First-principles data

triclinic MnH3C7O3 (space group P-1) | r²SCAN+rVV10 | average Bader charge of Mn: 1.04 e | average Bader charge of H: 0.13 e | average Bader charge of C: 0.32 e | average Bader charge of O: -1.21 e
RhPdP (space group F-43m) | r²SCAN | average Bader charge of Rh: 0.00 e | average Bader charge of Pd: -0.02 e | average Bader charge of P: 0.02 e
monoclinic iron(II) molybdate (space group P2_1/c) | r²SCAN+U | average Bader charge of Fe: 1.57 e | average Bader charge of Mo: 2.77 e | average Bader charge of O: -1.09 e
orthorhombic CaIrZn2 (space group Cmcm) | r²SCAN | average Bader charge of Ca: 1.39 e | average Bader charge of Ir: -1.46 e | average Bader charge of Zn: 0.04 e
tetragonal Ba3SrBr8 (space group I4/mmm) | r²SCAN+rVV10 | average Bader charge of Ba: 1.58 e | average Bader charge of Sr: 1.63 e | average Bader charge of Br: -0.80 e
C14H16Ag2F6N6O8S2 (space group C2/m) | r²SCAN+rVV10 | average Bader charge of Ag: 0.68 e | average Bader charge of C: 0.74 e | average Bader charge of O: -1.36 e | average Bader charge of N: -1.28 e | average Bader charge of H: 0.25 e | average Bader charge of S: 3.50 e
rhombohedral Y8GeSi3Se4 (space group R-3m) | r²SCAN | average Bader charge of Y: 1.76 e | average Bader charge of Ge: -2.04 e | average Bader charge of Si: -2.06 e | average Bader charge of Se: -1.47 e
monoclinic ScHfFe2Al4 (space group Pm) | r²SCAN | average Bader charge of Sc: 1.50 e | average Bader charge of Hf: 1.33 e | average Bader charge of Fe: -2.64 e | average Bader charge of Al: 0.61 e
LaYSi3 (space group Cmcm) | r²SCAN | average Bader charge of La: 1.36 e | average Bader charge of Y: 1.53 e | average Bader charge of Si: -0.97 e
trigonal RbSrBiBr6 (space group P-31c) | r²SCAN+rVV10 | average Bader charge of Rb: 0.86 e | average Bader charge of Sr: 1.59 e | average Bader charge of Bi: 1.55 e | average Bader charge of Br: -0.67 e
monoclinic C10H9F3N2O (space group P2_1) | r²SCAN+rVV10 | average Bader charge of C: 0.32 e | average Bader charge of H: 0.18 e | average Bader charge of O: -1.18 e | average Bader charge of N: -0.79 e | average Bader charge of F: -0.68 e
orthorhombic CsK2AuO2 (space group Pnma) | r²SCAN | average Bader charge of Cs: 0.79 e | average Bader charge of K: 0.81 e | average Bader charge of Au: 0.06 e | average Bader charge of O: -1.23 e